1. tetragonal zircon bismuth vanadate in #141, +4.5% strain along the [001] axis, no transverse cell relaxation: PET-OMAD-S (machine-learned potential) E(ε) − E(0) 21.01 meV/atom, uniaxial normal stress (compression negative) 9.784 GPa
2. BaS3 in Aea2, +2.4% uniaxial strain along [010], other dimensions held: r2SCAN E(ε) − E(0) 2.518 meV/atom, uniaxial normal stress (compression negative) 1.160 GPa
3. anti-ThCr2Si2-type BiGd2O2, -2% (001) biaxial strain: CHGNet 0.3.0 (machine-learned potential) E(ε) − E(0) 9.171 meV/atom, mean in-plane stress σ_∥ (positive = tensile) -3.510 GPa
4. Bi2STeCl2 in P3m1, +2% uniaxial strain along [0001]: LDA E(ε) − E(0) 0.575 meV/atom, uniaxial normal stress (compression negative) 0.377 GPa